Calculated properties

Compound  System  Method  Remark  Result
monolayer ZrS2 on a polar monolayer of α-In2Se3-type Al2Se3  1×1 on 1×1 cells, the polar layer strained to fit, as the polar layer's dipole switches from away from ZrS2 to toward it  optB86b-vdW  not checked against measurements; rough, as the gap is nearly or fully closed  Δ[φ(vacuum above) − φ(vacuum below)] 2.758 V; shift in VB offset, ZrS₂ VB top minus polar-layer VB top -0.960 eV; change in ΔE_C (E_C of ZrS₂ minus E_C of the polar layer) -1.022 eV; change in the interlayer electrostatic potential offset (mean over ZrS₂ atoms minus mean over polar-layer atoms) 0.989 V
single sheet of InS in the GaSe structure type on a polar single sheet of Ga₂Se₃ in the α-In₂Se₃ structure type  1×1 on 1×1 cells, the polar layer strained to fit, as the polar layer's dipole switches from away from GaSe-type InS to toward it  rev-vdW-DF2  not checked against measurements  Δ[φ(vacuum above) − φ(vacuum below)] 1.993 V; change in the mean electrostatic potential at GaSe-type InS's atoms relative to the polar layer's 0.951 V